First-principles data

Task: estimate the r2SCAN on PBEsol geometries result for random substitution of ruthenium by vanadium in Ru [No. 194] (3.1 defects per 100 lattice sites).
Answer: approximate percentage of the projected density of states at E_F on Ru atoms 97 % and approximate percentage of the projected density of states at E_F on V atoms 3 %

Q: What does r2SCAN on PBEsol geometries give for random substitution of scandium by molybdenum in Al3Sc [No. 221] (c = 2.9/100 per lattice site, or 12% relative to Sc sites only)?
A: The approximate percentage of the projected density of states at E_F on Sc atoms is 52 %, the approximate percentage of the projected density of states at E_F on Al atoms is 26 % and the approximate percentage of the projected density of states at E_F on Mo atoms is 22 %.

Q: What does r2SCAN on PBEsol geometries give for the amorphous phase of Ru35Zr65 (melt-and-quench method) (remark: not fully relaxed; a learned potential made the glass)?
A: The rough fraction of the site-projected N(E_F) on Ru sites is 40 % and the rough fraction of the site-projected N(E_F) on Zr sites is 60 %.

Q: What does r2SCAN on PBEsol geometries give for random substitution of aluminum by platinum in Al [No. 225] (12.0 defects per 100 lattice sites)?
A: The approximate percentage of the projected density of states at E_F on Al atoms is 60 % and the approximate percentage of the projected density of states at E_F on Pt atoms is 40 %.

Q: What does r2SCAN on PBEsol geometries give for nitrogen atoms inserted at random interstitial positions in Nb [No. 229] (6.0 defects per 100 lattice sites)?
A: The approximate percentage of the projected density of states at E_F on Nb atoms is 100 % and the approximate percentage of the projected density of states at E_F on N atoms is 0.0 %.

Task: estimate the r2SCAN on PBEsol geometries result for the amorphous phase of Ru30Ta45C25 (melt-and-quench method) (remark: a learned potential made the glass).
Answer: rough fraction of the site-projected N(E_F) on Ru sites 47 %, rough fraction of the site-projected N(E_F) on Ta sites 49 % and rough fraction of the site-projected N(E_F) on C sites 4 %

Task: estimate the DFT (PBEsol) result for random substitution of aluminum by tantalum in NiAl [No. 221] (2.8 per 100 lattice sites, i.e. 6% of the Al sublattice, ferromagnetic initialization).
Answer: approximate percentage of the projected density of states at E_F on Ni atoms 85 %, approximate percentage of the projected density of states at E_F on Al atoms 8 % and approximate percentage of the projected density of states at E_F on Ta atoms 8 %

Task: estimate the r2SCAN on PBEsol geometries result for random substitution of copper by zirconium in Cu [No. 225] (12.0 defects per 100 lattice sites).
Answer: approximate percentage of the projected density of states at E_F on Cu atoms 71 % and approximate percentage of the projected density of states at E_F on Zr atoms 29 %

Task: estimate the r2SCAN on PBEsol geometries result for the amorphous phase of Ru35Ti65 (melt-and-quench method) (remark: one sample is partly crystalline; a learned potential made the glass).
Answer: rough fraction of the site-projected N(E_F) on Ru sites 28 % and rough fraction of the site-projected N(E_F) on Ti sites 72 %

Q: What does r2SCAN on PBEsol geometries give for random substitution of molybdenum by tungsten in Mo [No. 229] (25.0 defects per 100 lattice sites)?
A: The approximate percentage of the projected density of states at E_F on Mo atoms is 78 % and the approximate percentage of the projected density of states at E_F on W atoms is 22 %.

Q: What does r2SCAN on PBEsol geometries give for random substitution of nickel by niobium in NiSi [No. 62] (c = 12.0/100 per lattice site, or 24% relative to Ni sites only) (remark: the lattice partly rebuilt itself on relaxing; a cell changed shape, which a film might not allow; not fully relaxed)?
A: The approximate percentage of the projected density of states at E_F on Ni atoms is 56 %, the approximate percentage of the projected density of states at E_F on Si atoms is 14 % and the approximate percentage of the projected density of states at E_F on Nb atoms is 30 %.